Simulation summary

GGA-PBEsol gives PrNi2SiGe in Cmcm (remark: not the ground state) a magnetic moment of 0.38 μB per atom.
r2SCAN+D3(BJ) gives Rb3Al2GaBi3H3 in R3 (remark: doubtful: it includes the strain energy of another functional's geometry) an energy of mixing from RbGaBiH and RbAlBiH in the P3m1 structure of 1.871 meV/atom.
HSE predicts that Ba2CoZnN in P4/mmm has a calculated band gap of 0.00 eV.
GGA-PBEsol predicts that ZnHfN2 in I-42d has a formation energy of -0.96 eV per atom.
PET-OMAD-S (machine-learned potential) gives TaNbCu3Al3 in P4mm a shear modulus (Hill average) of 63.70 GPa, a Young's modulus (Hill average) of 165.5 GPa, an elastic constant C11 of 197.7 GPa, an elastic constant C12 of 118.3 GPa, an elastic constant C13 of 98.85 GPa and an elastic constant C33 of 206.0 GPa.
r²SCAN gives magnesium cyanamide in R-3m a calculated smallest direct gap of 5.227 eV.
DD-r2SCANH gives Sc2AlGaN4 in C2/m a calculated smallest direct gap of 2.999 eV.
GGA-PBEsol gives In2HfN3 in P-3m1 a density of states within about 0.2 eV of the Fermi level of 0.304 states/eV per atom, a shear modulus (Hill average) of 80.06 GPa, an elastic constant C44 of 54.51 GPa, a transverse speed of sound in a polycrystal of 2.836 km/s and an elastic Debye temperature of 401.8 K.
GGA-PBEsol gives WBiO4 in Pnc2 a density of states within about 0.4 eV of the Fermi level of 0.337 states/eV per atom.
HSE gives pyrite-type GeN2 in Pa-3 a calculated smallest direct gap of 4.397 eV.
r2SCAN+SOC gives MgBe5S2Te4 in P3m1 (+1.5% uniaxial strain along [0001]) a volume of 21.6 Å³ per atom.
PET-OMAD-S (machine-learned potential) predicts that Sn2GePb5 in Cmm2 has a volume of 37.1 Å³ per atom.
GGA-PBEsol predicts that CaAgSbO4 in I-4 has a bulk modulus of 38 GPa.
BEEF-vdW predicts that Sc2TiNbGe2 in P-4m2 has a density of states within about 0.2 eV of the Fermi level of 0.853 states/eV per atom.
r²SCAN predicts that As2O2Se in I4/mmm has a density of states within about 0.2 eV of the Fermi level of 0.040 states/eV per atom.
SevenNet-l3i5 (machine-learned potential) predicts that CaZnN in P42/mmc has a lowest optical phonon at the zone centre (negative if imaginary) of 57.50 cm⁻¹.
DFT-LDA predicts that PTeS in C2/m has a calculated band gap of 0.00 eV.
HSE gives Ge2Sn5Si in Cmm2 (+3% biaxial strain in the (001) plane, other dimensions held) a calculated band gap of 0.00 eV.
r2SCAN+SOC gives barium zirconium sulfide in C2/m (remark: doubtful) a hole mass (harmonic mean over directions) of 0.451 m_e.
r²SCAN predicts that Ba2ZrTiO6 in Fm-3m (-0.75% uniaxial strain along [111]) has a lowest optical phonon at the zone centre (negative if imaginary) of 119.9 cm⁻¹, a mean electronic relative permittivity of 5.126, a long-wavelength refractive index (mean over directions) of 2.264 and a birefringence (extraordinary less ordinary index) of -0.006.
r²SCAN predicts that InGa5P3Sb3 in P3m1 (-3% biaxial strain in the (11-20) plane) has a strain normal to the (11-20) plane of 2.207 %.
HLE16 predicts that Cd3Zn2Se2Te3 in Imm2 has a calculated band gap of 1.55 eV.
rev-vdW-DF2 gives antimony selenobromide in P3m1 a lowest optical phonon at the zone centre (negative if imaginary) of 78.05 cm⁻¹, a mean lattice thermal conductivity at 300 K of 2.142 W/(m K), a lattice thermal conductivity across the c axis at 300 K of 2.782 W/(m K) and a mean lattice thermal conductivity at 300 K with a single isotope of each element of 2.153 W/(m K).
SevenNet-l3i5+D3(BJ) (machine-learned potential) gives SrMg2Bi2 in I4/mmm (+2% biaxial strain in the (001) plane) an energy relative to the unstrained cell of 3.855 meV/atom and a mean in-plane stress, positive in tension of 0.978 GPa.
PBEsol+DMFT predicts that Hf2Ru in P4/mmm has a largest lasting moment of a d shell in the paramagnet of 0.038 μB, a largest instantaneous moment of a d shell of 1.456 μB and a mass enhancement of the quasiparticles of 1.025.
OFR2 gives HfTiAsP in P-6m2 (remark: doubtful: it includes the strain energy of another functional's geometry) a formation energy of -1.23 eV per atom.
GGA-PBEsol predicts that In2Te in Cmcm (+2% biaxial strain in the (100) plane) has a calculated band gap of 0.00 eV.
HSE predicts that Hf2SnZrSe8 in P3m1 has a calculated smallest direct gap of 1.704 eV and a hole mass (harmonic mean over directions) of 0.294 m_e.
GGA-PBEsol gives LiGePSe in R3m a lowest optical phonon at the zone centre (negative if imaginary) of 54.64 cm⁻¹.
r²SCAN predicts that Y2N in R-3m (on the lattice of In2N) has a mean distance to the nearest neighbour of 2.329 Å and a mean distance from the Y site to its 3 nearest neighbours of 2.329 Å.
HSE gives CeIrCoO6 in P312 a magnetic moment of 0.22 μB per atom.
PET-OMAD-S (machine-learned potential) predicts that CdZn4S3Te2 in R3m (remark: without LO-TO splitting) has a highest zone-center phonon of 325 cm⁻¹.